Computed values

gaseous SF2Cl⁺, singlet, cation of: chlorodifluorosulfur by ωB97X-D3(BJ) -> S Hirshfeld charge 0.67 e, Hirshfeld charge on each F atom 0.04 e, Cl Hirshfeld charge 0.25 e
gaseous SF6, name: sulfur hexafluoride by ωB97X-D3(BJ) -> S Hirshfeld charge 0.58 e, Hirshfeld charge on each F atom -0.10 e
gaseous SCl2, name: sulfur dichloride by ωB97X-D3(BJ) -> S Hirshfeld charge 0.08 e, Hirshfeld charge on each Cl atom -0.04 e
gaseous SOI2⁻, doublet, anion of: diiodooxosulfur by ωB97X-D3(BJ) -> S Hirshfeld charge 0.24 e, O Hirshfeld charge -0.27 e, Hirshfeld charge on each I atom -0.49 e, Hirshfeld spin population ρ_spin(S) 0.59, Hirshfeld spin population ρ_spin(O) 0.37, Hirshfeld Nα − Nβ for each I atom 0.02